{"formula": "zinc-blende ZnSe", "sg": "F-43m", "case": "As on Zn's site, charge +1", "xc": "r2SCAN", "As off-centering distance d_off [Å]": 0.00}